DFT results

Q: What does DFT (PBEsol) give for a (11-20) film of Y2C (about 7 Å thick, with Ti for the outermost Y)?
A: The work function φ is 3.3 eV.

Task: estimate the PBE+D3(BJ) result for a sheet of VSnSSe3 (Cm) (1 layer).
Answer: work function φ 5.4 eV

Q: What does DFT-LDA give for the (11-20) surface of hcp Al (P63/mmc) (9.9 Å film)?
A: The work function φ is 4.1 eV.
Experimentally, Al (Fm-3m) has a work function of 4.08 eV (approximate, electrode metal).

Task: estimate the HSE06 hybrid DFT result for a (0001) slab of tellurium-I (4.0 Å film).
Answer: work function φ 4.3 eV
When Te (P3121) is measured, the work function is 4.7 eV (polycrystal, preferred literature value).

Q: What does DFT (PBE) give for a (110) slab of CoNiSi4 (I41/amd) (3.8 Å film)?
A: The work function φ is 4.6 eV.

Q: What does PW91 give for a (100) slab of Y2AlSi2 (Immm) (8.1 Å film)?
A: The work function φ is 3.6 eV.

Task: estimate the r2SCAN meta-GGA result for a (010) slab of WGeSi (Cmmm) (8.1 Å film).
Answer: work function φ 4.4 eV

Task: estimate the DFT (PBE) result for a (311)-oriented film of strontium (about 8 Å thick).
Answer: work function φ 2.5 eV